First-principles data

Q: What does r2SCAN meta-GGA give for ScHfN [P-6m2] (at 7.5 GPa)?
A: The density of electronic states g(E) within roughly 0.2 eV on either side of the Fermi level is 0.335 states/eV per atom.

Q: What does HSE06 hybrid DFT give for In2Ga4AlP7 [R3m] (at 4.5 GPa)?
A: The ΔV/V is -4.991 %.

Q: What does r2SCAN meta-GGA give for chalcopyrite CdSiP2 (+1.5% biaxial strain in the (001) plane)?
A: The volume per atom is 21.5 Å³ per atom.

Q: What does PBEsol+DMFT give for Mn4Co5 [I4/mmm]?
A: The largest long-lived d-shell local moment in the paramagnetic state is 3.412 Bohr magnetons and the maximum instantaneous local moment of a d shell is 3.603 Bohr magnetons.

Task: estimate the PET-MAD-S 1.6+D3(BJ) (machine-learned potential) result for CsMg2Cd2As3 [P4mm] (remark: without LO-TO splitting).
Answer: top zone-centre optical mode 303 cm^-1

Q: What does DFT-LDA give for V6MoFe [Cmmm] (remark: doubtful: it includes the strain energy of another functional's geometry)?
A: The E_f is -0.12 eV/atom.

Task: estimate the r2SCAN meta-GGA result for NiCrSb2 [P63/mmc] (on the lattice of NiWSb2).
Answer: transverse acoustic velocity vT in polycrystalline form 2.091 km/s and θD from the mean sound velocity 262.8 K

Q: What does r2SCAN meta-GGA give for Mg2GdAg [I4/mmm]?
A: The B0 is 50 GPa.

Task: estimate the DFT (PBEsol) result for Mg4HgPbSe4Te2 [Cm].
Answer: theoretical direct band gap 1.325 eV

Task: estimate the r2SCAN meta-GGA result for Ag2AlGaS4 [I-42m].
Answer: density ρ 4.302 g/cc, mean nearest-neighbor separation 2.343 Å, unit-cell parameter a 5.275 Å, cell parameter along the c axis 12.23 Å and Al-site bond length averaged over the 4 nearest neighbours 2.270 Å

Q: What does DFT (PBEsol) give for CaAl2S4 [I422] (+0.8% uniaxial strain along [100])?
A: The minimum optical phonon frequency ω_min at the Γ point (imaginary modes negative) is 73.54 cm^-1, the mean electronic dielectric constant ε∞ is 5.258 and the orientationally averaged refractive index in the long-wavelength limit is 2.293.

Q: What does r2SCAN-L give for Nb11W [Immm] (at 20 GPa)?
A: The density of electronic states g(E) within roughly 0.4 eV on either side of the Fermi level is 1.227 states/eV per atom.